Calculated properties

Calculations on the reaction O-[C6H15Si]* + HfCl4 → O-HfCl3* + [C6H15Si]Cl at a full inhibitor layer of butyl(dimethylamino)dimethylsilane (bound by SiMe2(nBu)(NMe2) + H* → SiC6H15* + C2H7N; 2.1 per nm²) on a-SiO$_{2}$ slab with 4.1 surface OH per nm² (1.45 nm² cell, gas at 10 Pa) with transition-state theory on r²SCAN+rVV10 (remark: not checked against measurements; one patch of a glass that a learned potential made; the slab has a lower form; with estimated vibrations) yield a log10 A (s⁻¹), reaction from the adsorbed state, 250 °C of 13.1 and a log10 k$_{fwd}$ (k$_{fwd}$ in s⁻¹, adsorbed reactant) at 250 °C of -7.0.

With transition-state theory on r²SCAN+rVV10, we obtain for the reaction O-H* + HfCp(OMe)3 → O-Hf(OMe)3* + CpH (HfCp(OMe)3 = (cyclopentadienyl)trimethoxohafnium) on β-Si$_{3}$N$_{4}$(0001) surface with OH and NH densities of 6.0 and 6.0 nm⁻², respectively (1.50 nm² cell, gas at 10 Pa) (remark: this method missed its lab check on sticking probabilities; a higher saddle may lie on the way; the slab has a lower form; with estimated vibrations) a log10 A (s⁻¹), reaction from the adsorbed state, 250 °C of 13.1 and a log10 k$_{fwd}$ (k$_{fwd}$ in s⁻¹, adsorbed reactant) at 250 °C of 3.2.

With transition-state theory on r²SCAN+rVV10, we obtain for the reaction Ru(chd)(CO)3 → Ru(chd)(CO)2* + CO* (Ru(chd)(CO)3 = tricarbonyl(1,3-cyclohexadiene)ruthenium) at a full inhibitor layer of butanal (bound by butanal → C4H7O* + ½ H2; 3.8 per nm²), less one molecule per cell, on clean Ru(0001) (1.57 nm² cell, gas at 10 Pa) (remark: not checked against measurements; from a constrained structure, not a true saddle; the inhibitors move aside, over an unknown barrier; the rate leaves out the wait in a deeper state, so may be far too fast; the top may be a constrained point on the way into the layer; with estimated vibrations) a log10 A (s⁻¹), reaction from the adsorbed state, 250 °C of 13.5 and a log10 k$_{fwd}$ (k$_{fwd}$ in s⁻¹, adsorbed reactant) at 250 °C of 8.1.

With transition-state theory on r²SCAN+rVV10, we obtain for the reaction GaMe3 → GaMe2* + Me* (GaMe3 = trimethylgallium) on a-Al$_{2}$O$_{3}$ slab with 7.2 surface OH per nm² (1.11 nm² cell, gas at 10 Pa) (remark: this method missed its lab check on sticking probabilities; includes a surface proton's move; one patch of a glass that a learned potential made; other bonds change too; the slab has a lower form; with estimated vibrations) a log10 A (s⁻¹), reaction from the adsorbed state, 250 °C of 12.9 and a log10 k$_{fwd}$ (k$_{fwd}$ in s⁻¹, adsorbed reactant) at 250 °C of -2.2.

Calculations on the reaction Si-H* + MoCp2H2 → Si-MoH(C5H5)2* + H2 (MoCp2H2 = bis(cyclopentadienyl)dihydridomolybdenum) on Si(100)-(2×1) with two H per dimer, one on each dimer atom (1.18 nm² cell, gas at 10 Pa) with transition-state theory on r²SCAN+rVV10 (remark: this method missed its lab check on sticking probabilities; with estimated vibrations) yield a log10 A (s⁻¹), reaction from the adsorbed state, 250 °C of 12.3 and a log10 k$_{fwd}$ (k$_{fwd}$ in s⁻¹, adsorbed reactant) at 250 °C of -3.1.

Calculations on the reaction O-H* + HfI4 → O-HfI3* + HI at a full inhibitor layer of ethanol (bound by EtOH + OH* → C2H5O* + H2O; 5.9 per nm²), less one molecule per cell, on a-HfO$_{2}$ slab with 6.7 surface OH per nm² (1.19 nm² cell, gas at 10 Pa) with transition-state theory on r²SCAN+rVV10 (remark: not checked against measurements; a lower path may exist; an unconfirmed saddle; one patch of a glass that a learned potential made; with estimated vibrations) yield a log10 A (s⁻¹), reaction from the adsorbed state, 250 °C of 12.0 and a log10 k$_{fwd}$ (k$_{fwd}$ in s⁻¹, adsorbed reactant) at 250 °C of -0.7.

With transition-state theory on r²SCAN+rVV10, we obtain for the reaction HfCpCl3 → Hf(C5H5)Cl2* + Cl* (HfCpCl3 = trichloro(cyclopentadienyl)hafnium) on amorphous MoO$_{3}$, OH coverage 4.1 nm⁻² (native MoOx model) (1.46 nm² cell, gas at 10 Pa) (remark: this method missed its lab check on sticking probabilities; from a constrained structure, not a true saddle; one patch of a glass that a learned potential made; with estimated vibrations) a log10 A (s⁻¹), reaction from the adsorbed state, 250 °C of 12.4 and a log10 k$_{fwd}$ (k$_{fwd}$ in s⁻¹, adsorbed reactant) at 250 °C of 7.1.

With transition-state theory on r²SCAN+rVV10, we obtain for the reaction [S]* + Ta(NMe2)5 → NMe2* + [S]Ta(NMe2)4* (Ta(NMe2)5 = pentakis(dimethylamido)tantalum) at a full inhibitor layer of butanethiol (bound by BuSH → C4H9* + S* + ½ H2; 2.7 per nm²), less one molecule per cell, on clean W(110) (1.48 nm² cell, gas at 10 Pa) (remark: not checked against measurements; from a constrained structure, not a true saddle; with estimated vibrations) a log10 A (s⁻¹), reaction from the adsorbed state, 250 °C of 9.6 and a log10 k$_{fwd}$ (k$_{fwd}$ in s⁻¹, adsorbed reactant) at 250 °C of 0.4.

Calculations on the reaction GaCl3 → GaCl2* + Cl* at a full inhibitor layer of butanethiol (bound by BuSH → C4H9S* + ½ H2; 5.9 per nm²) on clean Mo(110) (1.54 nm² cell, gas at 10 Pa) with transition-state theory on r²SCAN+rVV10 (remark: not checked against measurements; from a constrained structure, not a true saddle; other bonds change too; the inhibitors move aside, over an unknown barrier; the top may be a constrained point on the way into the layer; with estimated vibrations) yield a log10 A (s⁻¹), reaction from the adsorbed state, 250 °C of 12.1 and a log10 k$_{fwd}$ (k$_{fwd}$ in s⁻¹, adsorbed reactant) at 250 °C of -6.6.

With transition-state theory on r²SCAN+rVV10, we obtain for the reaction [C4H9S]* + SiH2I2 → I* + [C4H9S]SiH2I* at a full inhibitor layer of butanethiol (bound by BuSH → C4H9S* + ½ H2; 6.1 per nm²) on clean Cu(111) (1.48 nm² cell, gas at 10 Pa) (remark: not checked against measurements; a higher saddle may lie on the way; an inhibitor lifts off the surface, over an unknown barrier; from a constrained structure, not a true saddle; includes a rearrangement of the surface; the top may be a constrained point on the way into the layer; with estimated vibrations) a log10 A (s⁻¹), reaction from the adsorbed state, 400 °C of 14.2 and a log10 k$_{fwd}$ (k$_{fwd}$ in s⁻¹, adsorbed reactant) at 400 °C of -6.5.

Calculations on the reaction RuCp2 → C10H9Ru* + H* (by C-H scission, on the surface's metal atoms; RuCp2 = bis(cyclopentadienyl)ruthenium) at a full inhibitor layer of pyridine (bound by pyridine → C5H4N* + ½ H2; 4.5 per nm²) on pristine (100) surface of TiN (1.78 nm² cell, gas at 10 Pa) with transition-state theory on r²SCAN+rVV10 (remark: not checked against measurements; from a constrained structure, not a true saddle; other bonds change too; with estimated vibrations) yield a log10 A (s⁻¹), reaction from the adsorbed state, 250 °C of 12.8 and a log10 k$_{fwd}$ (k$_{fwd}$ in s⁻¹, adsorbed reactant) at 250 °C of -31.5.

With transition-state theory on r²SCAN+rVV10, we obtain for the reaction Hf(NMe2)4 → Hf(NMe2)3* + NMe2* (Hf(NMe2)4 = tetrakis(dimethylamido)hafnium) at a full inhibitor layer of butanethiol (bound by BuSH → C4H9S* + H*; 5.1 per nm²) on bare C54-phase TiSi$_{2}$(001) (1.57 nm² cell, gas at 10 Pa) (remark: not checked against measurements; a surface atom is drawn up, over an unknown barrier; from a constrained structure, not a true saddle; includes a rearrangement of the surface; other bonds change too; the inhibitors move aside, over an unknown barrier; the slab has a lower form; with estimated vibrations) a log10 A (s⁻¹), reaction from the adsorbed state, 250 °C of 8.1 and a log10 k$_{fwd}$ (k$_{fwd}$ in s⁻¹, adsorbed reactant) at 250 °C of -27.4.